the gas-phase reaction GeHF3 → GeF3 + H by CCSD(T)//PBE0-D3(BJ) → bond strength as the dissociation enthalpy at T = 298 K 369.8 kJ/mol
gas-phase reaction NbI4 → NbI3 + I by PBE0-D3(BJ) (remark: not checked against measurements) → bond strength as the dissociation enthalpy at T = 298 K 273.1 kJ/mol, entropy change of the reaction at 298 K and 1 bar 149 J/(mol K)
gas-phase reaction AlMe2Cl(NCMe) → AlMe2Cl + MeCN, NCMe: acetonitrile by ωB97M-V//PBE0-D3(BJ) (remark: this method missed its lab check) → bond strength as the dissociation enthalpy at T = 298 K 80.5 kJ/mol, Gibbs free energy of reaction at 298 K and 1 bar 37 kJ/mol, Gibbs free energy of reaction at 500 K and 1 bar 7 kJ/mol, Gibbs free energy of reaction at 700 K and 1 bar -23 kJ/mol
gas-phase reaction AlCl3(OH2) → AlCl3 + H2O by r2SCAN-D4//PBE0-D3(BJ) (remark: this method missed its lab check) → bond strength as the dissociation enthalpy at T = 298 K 112.9 kJ/mol
gas-phase reaction Ga(acnac)3 → Ga(acnac)2 + acnac, acnac: 4-methylamino-3-penten-2-onato by ωB97M(2)//PBE0-D3(BJ) (remark: not checked against measurements; the program warned about an electronic state) → bond strength as the dissociation enthalpy at T = 298 K 408.4 kJ/mol
gas-phase reaction Zr(tBu)4 → Zr(tBu)3 + tBu by PBE0-D3(BJ) (remark: not checked against measurements) → bond strength as the dissociation enthalpy at T = 298 K 241.3 kJ/mol, entropy change of the reaction at 298 K and 1 bar 232 J/(mol K)
the gas-phase reaction MoF5(NEtMe) → MoF5 + NEtMe by ωB97M(2)//PBE0-D3(BJ) (remark: not checked against measurements) → bond strength as the dissociation enthalpy at T = 298 K 218.0 kJ/mol
the gas-phase reaction SnCl3(acac) → SnCl2(acac) + Cl, acac: acetylacetonato by ωB97M(2)//PBE0-D3(BJ) → bond strength as the dissociation enthalpy at T = 298 K 348.0 kJ/mol
gas-phase reaction SiH2(PH3) → SiH2 + PH3 by ωB97M(2)//PBE0-D3(BJ) (remark: not checked against measurements) → bond strength as the dissociation enthalpy at T = 298 K 97.5 kJ/mol
gas-phase reaction Pt(tfac)2 → Pt(tfac) + tfac, tfac: trifluoroacetylacetonato by CCSD(T)//PBE0-D3(BJ) (remark: not checked against measurements) → bond strength as the dissociation enthalpy at T = 298 K 474.9 kJ/mol
gas-phase reaction HfCl3(OtBu) → HfCl3 + OtBu by ωB97M(2)//PBE0-D3(BJ) (remark: not checked against measurements) → bond strength as the dissociation enthalpy at T = 298 K 534.0 kJ/mol
gas-phase reaction SiMe3(NH2) → SiMe2(NH2) + Me by CCSD(T)//PBE0-D3(BJ) → bond strength as the dissociation enthalpy at T = 298 K 380.1 kJ/mol
the gas-phase reaction AlMeCl2(NHMe2) → AlMeCl2 + HNMe2 by ωB97M(2)//PBE0-D3(BJ) (remark: this method missed its lab check) → bond strength as the dissociation enthalpy at T = 298 K 157.0 kJ/mol
gas-phase reaction SiMe3(StBu) → SiMe3 + StBu by CCSD(T)//PBE0-D3(BJ) (remark: not checked against measurements) → bond strength as the dissociation enthalpy at T = 298 K 372.0 kJ/mol
gas-phase reaction ZnH(NiPr2) → ZnH + NiPr2 by ωB97M-V//PBE0-D3(BJ) (remark: not checked against measurements; unsure, as CCSD(T) disagrees) → bond strength as the dissociation enthalpy at T = 298 K 302.2 kJ/mol, Gibbs free energy of reaction at 298 K and 1 bar 254 kJ/mol, Gibbs free energy of reaction at 500 K and 1 bar 220 kJ/mol, Gibbs free energy of reaction at 700 K and 1 bar 187 kJ/mol
the gas-phase reaction CH2Cl2 → CH2Cl + Cl by ωB97M(2)//PBE0-D3(BJ) → bond strength as the dissociation enthalpy at T = 298 K 330.6 kJ/mol
gas-phase reaction AsCl2I → AsCl2 + I by r2SCAN-D4//PBE0-D3(BJ) → bond strength as the dissociation enthalpy at T = 298 K 188.0 kJ/mol
gas-phase reaction TiI4 → TiI3 + I by r2SCAN-D4//PBE0-D3(BJ) → bond strength as the dissociation enthalpy at T = 298 K 257.4 kJ/mol
the gas-phase reaction SiCl3(NH2) → SiCl3 + NH2 by PBE0-D3(BJ) (remark: not checked against measurements) → bond strength as the dissociation enthalpy at T = 298 K 439.2 kJ/mol, entropy change of the reaction at 298 K and 1 bar 156 J/(mol K)
gas-phase reaction V(NtBu)Et3 → V(NtBu)Et2 + Et by PBE0-D3(BJ) → bond strength as the dissociation enthalpy at T = 298 K 204.2 kJ/mol, entropy change of the reaction at 298 K and 1 bar 178 J/(mol K)
gas-phase reaction WO(OEt)4 → WO(OEt)3 + OEt by PBE0-D3(BJ) (remark: not checked against measurements) → bond strength as the dissociation enthalpy at T = 298 K 349.2 kJ/mol, entropy change of the reaction at 298 K and 1 bar 211 J/(mol K)
gas-phase reaction InBr3 → InBr2 + Br by r2SCAN-D4//PBE0-D3(BJ) (remark: not checked against measurements) → bond strength as the dissociation enthalpy at T = 298 K 302.1 kJ/mol
gas-phase reaction SnF4(thf) → SnF4 + THF, thf: tetrahydrofuran by ωB97M(2)//PBE0-D3(BJ) (remark: not checked against measurements) → bond strength as the dissociation enthalpy at T = 298 K 101.2 kJ/mol
gas-phase reaction Sc(dmamp)3 → Sc(dmamp)2 + dmamp, dmamp: 1-dimethylamino-2-methyl-2-propoxo by ωB97M(2)//PBE0-D3(BJ) (remark: not checked against measurements; the functionals disagree widely) → bond strength as the dissociation enthalpy at T = 298 K 541.0 kJ/mol
gas-phase reaction SnCl2(NH3) → SnCl2 + NH3 by CCSD(T)//PBE0-D3(BJ) (remark: not checked against measurements) → bond strength as the dissociation enthalpy at T = 298 K 85.5 kJ/mol
the gas-phase reaction B(NMe2)2(OiPr) → B(NMe2)(OiPr) + NMe2 by ωB97M-V//PBE0-D3(BJ) (remark: not checked against measurements) → bond strength as the dissociation enthalpy at T = 298 K 460.2 kJ/mol, Gibbs free energy of reaction at 298 K and 1 bar 396 kJ/mol, Gibbs free energy of reaction at 500 K and 1 bar 353 kJ/mol, Gibbs free energy of reaction at 700 K and 1 bar 310 kJ/mol
the gas-phase reaction Ga(NCO)3 → Ga(NCO)2 + NCO by CCSD(T)//PBE0-D3(BJ) (remark: not checked against measurements) → bond strength as the dissociation enthalpy at T = 298 K 416.9 kJ/mol
gas-phase reaction SiMe3(NHSiMe3) → SiMe2(NHSiMe3) + Me by PBE0-D3(BJ) → bond strength as the dissociation enthalpy at T = 298 K 371.0 kJ/mol, entropy change of the reaction at 298 K and 1 bar 170 J/(mol K)
gas-phase reaction MoO(OH)4 → MoO(OH)3 + OH by r2SCAN-D4//PBE0-D3(BJ) (remark: not checked against measurements) → bond strength as the dissociation enthalpy at T = 298 K 321.6 kJ/mol
the gas-phase reaction TiCp(OMe)3 → TiCp(OMe)2 + OMe by ωB97M(2)//PBE0-D3(BJ) (remark: not checked against measurements) → bond strength as the dissociation enthalpy at T = 298 K 353.2 kJ/mol
the gas-phase reaction IrI3 → IrI2 + I by PBE0-D3(BJ) (remark: not checked against measurements; a ground state's spin is unsure; spin-orbit coupling is treated only roughly) → bond strength as the dissociation enthalpy at T = 298 K 170.3 kJ/mol, entropy change of the reaction at 298 K and 1 bar 105 J/(mol K)
gas-phase reaction RhCp(cod) → Rh(cod) + Cp, cod: 1,5-cyclooctadiene by PBE0-D3(BJ) (remark: not checked against measurements) → bond strength as the dissociation enthalpy at T = 298 K 381.9 kJ/mol, entropy change of the reaction at 298 K and 1 bar 207 J/(mol K)